Simulation summary

In-Ga-Zn oxide (amorphous, 4:1:1 metal atomic ratio), O atom (neighbours Zn at 1.96 Å (which has 4 O), In at 2.12 Å (5 O), In at 2.20 Å (6 O), In at 2.24 Å (5 O)), defect-free quenched model 5 in its rearranged, lower-energy state, convolved with a 1 eV broadening function, energy axis calibrated on the observed ZnO peak | r2SCAN with half a core hole (remark: not checked against measurements; a learned potential made the glass) | O K-edge absorption cross section at the 1st of 2 peaks 1.50 Mb | O K-edge XANES peak height (absolute cross section, 2nd of 2 peaks) 0.75 Mb
2×1 reconstruction of the clean Ge(001) surface, reaction InCl3(g) → InCl2* + Cl* (dissociative adsorption; the two halves go to neighbouring atoms of two dimers in one row) at whichever two nearby dimer atoms give the lowest path (bare Ge and bare Ge), surface supercell of 2.56 nm² | transition-state theory on RPBE//r2SCAN+rVV10 (remark: r2SCAN+rVV10 missed its lab check on barriers; a lower path may exist; a state with two lone dangling bonds may have a lower, spin-polarized form; the saddle may be that of another motion) | log10 k (s⁻¹) for barrier crossing from the adsorbed state, 300 °C 9.5 | log10 k (s⁻¹) for barrier crossing from the adsorbed state, 400 °C 10.1 | log10 k (s⁻¹) for barrier crossing from the adsorbed state, 500 °C 10.4
aqueous-phase reaction of F⁻ with SiH(GeH$_3$)(OH)-H (SiGe cluster model) that breaks the Si-H bond, associative alternative to the lowest reaction path identified, at 1 M etchant with 3 more explicit waters | PBE0-D3(BJ)/SMD//B3LYP-D4 (remark: this method missed its lab check; rough, as a constrained structure stands in for a saddle) | effective activation Gibbs energy at 25 °C (maximum rise above the lowest preceding minimum, reactants included) 81.5 kJ/mol
single Pd adatom at a densely packed step edge of Au(100) | transition-state theory on RPBE with r2SCAN+rVV10's prefactor (remark: the same calculation in r2SCAN+rVV10 missed its lab check on barriers) | rate constant k(25 °C) per path for hops along the step's lower edge 290000 s⁻¹ | rate constant k(100 °C) per path for hops along the step's lower edge 7.8e+06 s⁻¹ | rate constant k(250 °C) per path for hops along the step's lower edge 3.3e+08 s⁻¹ | rate constant k(400 °C) per path for hops along the step's lower edge 2.7e+09 s⁻¹
Ge4Se3S (space group P-1), K on Ge's site, an ordered alloy, on the 2i site with 1 S + 2 Se neighbours at a mean 2.53 Å | DFT-HSE06 | closest potassium–sulfur distance, charge state -1 3.08 Å | off-center distance of the K dopant, charge state -1 0.53 Å
an extra Zn atom in amorphous Ta3N5, charge +2, mean over cells | DFT-r2SCAN (remark: not checked against measurements; a learned potential made the glass; a lower path may be missing) | migration barrier over 10 Å from the lowest-energy site 2.90 eV
inward diffusion of F at the Ni-terminated δ-Ni$_2$Si(100) surface, cell axes with b < a < c, weakest-bound atom of 9.6 F/nm² adsorbed (5 per cell), the other adatoms kept on the surface, from the most stable surface site into the most stable site within the top 2.15 Å | BEEF-vdW + harmonic transition-state theory on rescaled rev-vdW-DF2 geometries and vibrations (remark: not checked against measurements; the layer reconstructs the surface, and other reconstructions may be lower; metastable, as a structure with another adatom moved lies lower; the saddle leads to a state with another adatom moved) | log₁₀ k (T = 200 °C, k in s⁻¹) -15.5 | log₁₀ k (T = 300 °C, k in s⁻¹) -10.5 | log₁₀ k (T = 400 °C, k in s⁻¹) -7.0
uncovered (110) face of tungsten, C atom (in C5H5Co; bonded to H, 2 C and Co; one of 5 alike) of the adsorbed product of the step Co(C5H5)(CO)* → Co(C5H5)* + CO* (earlier: CoCp(CO)2 dissociates at its bond to CO), coverage 0.88 × 10¹⁴ cm⁻² | RPBE ΔSCF on r2SCAN+rVV10 geometries (remark: not checked against measurements; the product may have lower forms) | core-level C 1s binding-energy shift (relative to C bonded to H, 2 C and Co in gaseous CoCp(CO)2, after adding the adsorbate-free surface's work function) -1.90 eV
the reaction Mo(acac)3* → Mo(CH3C(O)CC(CH3)O)(acac)2* + H* on Mo(110) precovered with 9.1 H per nm², 1.75 nm² cell, acac: acetylacetonate | harmonic transition-state theory on rev-vdW-DF2 (remark: this method missed its lab check on clean surfaces' barriers; may be too fast, as any rise to the separated fragments isn't counted) | log₁₀ of the forward rate constant k$_f$ (s⁻¹) at 200 °C 8.6 | log₁₀ of the forward rate constant k$_f$ (s⁻¹) at 300 °C 9.4 | log₁₀ of the forward rate constant k$_f$ (s⁻¹) at 400 °C 10.0 | common logarithm of the reaction probability per surface collision from the gas phase at 300 °C, layer blocking not included 0.0
short-circuited Mo(110)/Pca2_1-Hf$_{0.5}$Zr$_{0.5}$O$_2$(001)/Mo(110) heterostructure, 8 cation planes thick, ordered alloy, bcc Mo strained to fit the film, abrupt single-domain model, polarization counted from cubic fluorite, with 1/2 F added for each outermost cation at its top interface, at the top electrode | TASK on r2SCAN+rVV10 geometries (remark: the same calculation in r2SCAN+rVV10 missed its lab check; includes any change in the interface's bonding) | electron barrier change ΔΦ$_n$ upon polarization switching (away from the electrode minus toward it) -0.53 eV
a proton bound to O at the 180° domain wall on (110) in tetragonal PbTiO3, with a and b clamped to SrTiO3, charge +1, defect at (0.5, 0.5, 0) of the non-polar parent's cell, one defect per 91 Å² of wall | r2SCAN on r2SCAN+rVV10 geometries (remark: not checked against measurements; uncorrected for its images' field, which can attract the wall) | defect–domain-wall binding energy (positive = attractive) 0.178 eV | absolute energy difference between the two domains 0.001 eV
hydroxylated (0001) surface of hexagonal La$_2$O$_3$ with 10.0 OH groups per nm², reaction O-H* + InMe3 → O-InMe2* + CH4 (first ligand exchange), surface supercell of 1.20 nm² | ωB97M-V//r2SCAN+rVV10 (remark: not checked against measurements) | E$_{ads}$ of the unreacted molecule (negative = bound) -1.60 eV | reaction energy for the lowest-energy site found, between separated reactants and separated products -2.04 eV
reactant complex of the gas-phase ligand exchange Rh(EtCp)(cod) + AlCl3 → Rh(cod)Cl + Al(EtCp)Cl2, singlet; cod: 1,5-cyclooctadiene | PW6B95-D3(BJ)//ωB97X-D3(BJ) (remark: not checked against measurements) | enthalpy at 298 K with respect to the infinitely separated reactants -91.6 kJ/mol
pristine Al(110) after an uptake of 6.7 Br atoms nm⁻², recoil ejection of AlBr from the surface, collective kick of the AlBr unit (shared ligands in) along the surface normal, outward, 7 Al–Al, 1 Al–Br and 1 Br–Al bonds to the surface, Al at −2.24 Å relative to the highest atom, 0.90 nm² cell, 0 K | r2SCAN+rVV10 on r2SCAN geometries (remark: the same calculation in r2SCAN missed its lab check on differences between elements' cohesive energies) | unrelaxed binding energy of AlBr (cost of removal as a neutral unit, all atoms fixed) 3.23 eV
initially bare monoclinic WO3(001), after replacing 0.9 O per nm² by 2 Cl each, reaction O(surface) + 2 HCl(g) → 2 Cl(surface) + H2O(g), 1.08 nm² cell | RPBE//r2SCAN+rVV10 (remark: not checked against measurements) | coverage-averaged reaction energy, 0 → this coverage 0.58 eV
process NH$_2$OH + GeH$_3$(GeH$_3$) → GeH$_3$(ONH$_2$) + GeH$_4$ in the aqueous phase, undissociated species, c = 1 mol/L, pure H2O as implicit solvent only | ωB97M-V/C-PCM//B3LYP-D4 (remark: checked against only a few measurements) | Gibbs free energy of reaction at 25 °C 13.3 kJ/mol
orthorhombic RhSi (rhodium silicide) (space group Pnma), Sc$_{Si}$ center, chemical potentials bounded by the elemental phases or spontaneous vacancy formation, competing compounds not considered | PBEsol on r2SCAN geometries (remark: not checked against measurements) | dissolution energy of Sc from bulk Sc (Rh-rich) -0.67 eV | dissolution energy of Sc from bulk Sc (Si-rich) 1.10 eV
amorphous In-Ga-Zn oxide (In:Ga:Zn = 1:3:6), O atom (bonded to 1 In and 2 Zn; 2.98 Å from the defect) at interstitial H (charge -1; as H on metal; nearest metals Zn at 1.7 Å, Zn at 1.7 Å, Zn at 3.1 Å, Zn at 3.1 Å and Zn at 3.3 Å) | HSE06 on r2SCAN geometries (remark: such values missed their lab check; a learned potential made the glass; usually not the lowest form at this charge) | ¹⁷O quadrupole coupling C_Q (eQV_zz/h) 4.51 MHz
H/Si(100)-(2×1) at 1 ML coverage (one H on each dimerized Si), band of the bend of CH bonded to two C (the 7th highest in wavenumber of 7 such; one mode per cell) at the reacting site after the step Si-H* + CoCp2 → Si-C5H5* + CoH(C5H5), simulation cell of 1.2 nm² | DFT-PBEsol (remark: the product may have lower forms) | harmonic frequency ω 692 cm⁻¹
nitrogen substituting for oxygen in amorphous gallium zinc oxide with Ga:Zn = 1:2, for E$_F$ at the conduction band minimum and ½N$_2$ and ½O$_2$ reservoirs, at the oxygen site formerly bound to gallium at 1.89 and 1.95 Å and zinc at 2.09 and 2.15 Å | HSE06 (relaxed in HSE06) (remark: a learned potential made the glass; not checked against measurements, and a related check on crystals missed; one site in one model; may include the glass's own relaxation) | ΔE$_f$ (charge +1) 4.93 eV | ΔE$_f$ (charge 0) 4.29 eV | ΔE$_f$ (charge -1) 3.07 eV
amorphous In-Ga oxide (In:Ga = 1:2), O atom (bonded to 2 In and 2 Ga at 1.87 to 2.33 Å), defect-free, quenched sample 4 | HSE06 on r2SCAN geometries (remark: such values missed their lab check; a learned potential made the glass) | ¹⁷O quadrupole coupling C_Q (eQV_zz/h) -1.81 MHz
amorphous In-Zn mixed oxide with a molar In-to-Zn ratio of 1:1, O atom (bonded to 2 In and 2 Zn; 2.82 Å from the defect) at an O vacancy holding one H (charge -1; as H on metal; the missing O was bonded to 3 In; nearest metals In at 2.1 Å, In at 2.2 Å, In at 2.3 Å, Zn at 3.1 Å and Zn at 3.2 Å) | DFT-r2SCAN (remark: such values missed their lab check; a learned potential made the glass; it may ionize in a larger cell; metals trap two of the electrons, and in HSE06 such forms are almost never as stable as charge +1) | ¹⁷O quadrupole coupling C_Q (eQV_zz/h) 2.02 MHz | asymmetry parameter of the nuclear quadrupole interaction 0.57
periclase (magnesium oxide), Fe$_{Mg}$ center, charge -1, spin 3/2, about D2h symmetry, nucleus: O with 5 Mg at 2.01 to 2.09 Å and 1 Fe at 2.22 Å, 2.22 Å from the atom with the most spin, mean of 2 alike | DFT-HSE06 | local p-channel spin population (PAW-sphere projection) 0.016 electrons
Ru2Al3 (space group I4/mmm), B trapped at a vacancy of Al, the lowest of the inequivalent Al sites | r2SCAN+rVV10 on rescaled r2SCAN geometries (remark: not checked against measurements) | log₁₀ c$_v$ for 50% B trapping at 100 °C (c$_v$ in vacancies per host atom) -41.4 | log₁₀ c$_v$ for 50% B trapping at 400 °C (c$_v$ in vacancies per host atom) -23.3 | log₁₀ c$_v$ for 50% B trapping at 800 °C (c$_v$ in vacancies per host atom) -14.9
step NiCl$_2$* + H* → NiCl* + HCl* on Si-terminated NiSi$_2$(111) at a pre-existing H coverage of 7.8 per nm², A = 1.15 nm² | RPBE//rev-vdW-DF2 (remark: an adsorbed state may be short-lived; the layer rearranges into a higher form than its reference, and a lower one may exist) | activation energy of the reverse reaction from the separately adsorbed products 0.98 eV
amorphous InGaZnO$_4$ surface at a coverage of 6.9 OH per nm², surface O atom (bonded to Ga, and to Ti of the adsorbate; 0.5 Å below the adsorbate-free surface's top heavy atom) beside the adsorbed product of the step O-Ti(OiPr)3* + H2O → O-Ti(OH)(OiPr)2* + iPrOH (earlier: Ti(OiPr)4 binds at O-H and loses OiPr as iPrOH), coverage 0.86 × 10¹⁴ cm⁻² | HSE06 ΔSCF on r2SCAN+rVV10 geometries (remark: its lab check passed, but had no case like this; one small patch, and a learned potential made the glass; the surface is metastable, as it has a lower form; the product may have lower forms) | O 1s binding energy (referenced to the vacuum level of the adsorbate-free surface, calibrated to one measured line) 535.19 eV | O 1s CLS relative to the substrate component 0.65 eV
Co_3 cluster on the clean distorted cubic TaN(100) surface, lowest-energy structure found, unreacted with the surface | DFT-PBEsol (remark: the same calculation in r2SCAN+rVV10 missed its lab check; the intact adatom is only metastable; a soft, vacancy-free slab, unlike the real crystal) | per-atom dissociation energy of the supported cluster into isolated adatoms 0.52 eV | detachment energy of one atom to an isolated adatom 0.72 eV
sinoite (disilicon dinitride oxide), Sb$_{Si}$ center, spin magnetic moments of 1 and 0 μB in charge states -2 and -3, respectively, metastable in charge state -3 | DFT-r2SCAN (remark: one charge is never the lowest (negative U); the same atoms are lower as another defect; such values missed their lab check) | structural relaxation energy of the q = -2 state from the atomic positions of the q = -3 state 1.22 eV | S (q = -2, from the q = -3 geometry) 30 | effective phonon energy ħΩ in charge state -2, along the -2/-3 configuration coordinate 34 meV | structural relaxation energy of the q = -3 state from the atomic positions of the q = -2 state 1.29 eV | S (q = -3, from the q = -2 geometry) 34 | effective phonon energy ħΩ in charge state -3, along the -2/-3 configuration coordinate 33 meV
H-covered GaP(001)-2×2, neutral Ge atom on Ga's site, one H on each dimer, 1.18 nm² cell | HSE06-D3(BJ)//r2SCAN+rVV10 (remark: r2SCAN+rVV10 missed its lab check) | segregation energy from the tenth atomic layer to the second atomic layer (negative if favourable) -0.48 eV | segregation energy from the tenth atomic layer to the fourth atomic layer (negative if favourable) -0.10 eV | segregation energy from the tenth atomic layer to the sixth atomic layer (negative if favourable) -0.04 eV | segregation energy from the tenth atomic layer to the eighth atomic layer (negative if favourable) -0.03 eV
2H-MoSe2 (P63/mmc) with I on 6.25% of the Se sites (2.0×10²¹ cm⁻³), bulk layered crystal, periodic array of neutral dopants, at the undoped r2SCAN+rVV10 lattice, no spin-orbit coupling | TASK on r2SCAN+rVV10 geometries (remark: the same calculation in HSE06 missed its lab check) | calculated band gap change of the undoped host at the same electron concentration in a jellium background -0.021 eV
decomposition of SiBr$_3$CH$_3$* into SiBr$_2$CH$_3$* and Br* over Si/Ti-terminated TiSi$_2$(131) in the C54 phase (lattice constants ordered a < b < c) | harmonic transition-state theory on rev-vdW-DF2 (remark: this method missed its lab check on barriers) | log₁₀ of the forward rate constant k$_f$ (s⁻¹) at 200 °C 12.0 | log₁₀ of the forward rate constant k$_f$ (s⁻¹) at 300 °C 12.2 | log₁₀ of the forward rate constant k$_f$ (s⁻¹) at 400 °C 12.3 | common logarithm of the rate constant of the back reaction in s⁻¹ per site, at 300 °C and unit coverages -9.0 | log10 of the fraction of gas-phase collisions with the surface that lead to reaction at 300 °C 0.0
thermal ALD of MoSi$_2$ on Si-terminated hexagonal MoSi$_2$(10$\bar{1}$1) by sequential exposure to MoBr$_4$, Si$_2$Cl$_6$ and H$_2$, doses: 10 Pa for 2 s then 100 Pa for 10 s then 100 Pa for 10 s, with 5 s purges | a mean-field microkinetic model on RPBE//rev-vdW-DF2 (worse than guessing on published processes) (remark: this model missed its lab check; growth from the precursor alone may be false; some by-products' volatility is assumed; saturation is unsure, as dense layers rebuild the surface; etching; that may be false, as this functional puts deposition too far uphill; etching may be this functional's error) | net per-cycle Mo growth at 400 °C -0.30 atoms/nm² | net per-cycle Si growth at 400 °C -0.61 atoms/nm²